r2SCAN+rVV10 gives Ce1 Cl6 Cs2(01-11) [P-3m1] (2 Cl termination above Cl) a theoretical gap at face of 1.86 eV. r2SCAN gives the (10-10) surface of Nd3NiGaS7 [P63] (ending in half a plane of Ni over 2 S) (remark: 4f levels left out) a theoretical gap at face of 1.11 eV. r2SCAN+U gives B2 Mn4 O25 S6(10-11) [P-3] (O (out of MnO$_3$) termination above half a plane of O, S, MnO$_2$ (out of MnO$_3$) and O) a theoretical gap at face of 4.66 eV. r2SCAN gives wurtz-stannite Cu$_2$ZnSiS$_4$(010) (Cu$_2$S$_2$ termination above SiS) a theoretical gap at face of 1.79 eV.